First-principles data

Calculations on Pb on Hf's site in monoclinic HfO2 (P21/c) (charge +1, spin 1/2, about C1 symmetry, nucleus: O with 3 Hf at 2.04 to 2.16 Å, 2.66 Å from the atom with the most spin) with r2SCAN on HSE06 geometries (remark: in a test radical the isotropic part was over 25% off the all-electron value) yield a ¹⁷O isotropic hyperfine coupling constant of -14.9 MHz and an A_dip(¹⁷O) (A∥ = A_iso + 2A_dip) of -14.8 MHz. Calculations on a complex of a substitutional Mg impurity at the Ga site and a substitutional Zn impurity at the Ga site in β-gallium oxide (C2/m, #12) (charge 0, spin 1, on the Ga site with 4 O at a mean 1.84 Å and the Ga site with 6 O at a mean 2.00 Å, about C1 symmetry, nucleus: O with 2 Ga at 1.90 to 2.06 Å and 1 Zn at 2.01 Å, 3.15 Å from the atom with the most spin) with DD-PBE0 on HSE06 geometries (remark: the ground state is unsure) yield a ¹⁷O isotropic hyperfine coupling constant of -33.7 MHz, an A_dip(¹⁷O) (A∥ = A_iso + 2A_dip) of -57.9 MHz, a ¹⁷O CQ of -10.4 MHz and a Voronoi atomic spin population ρ of 0.745 electrons.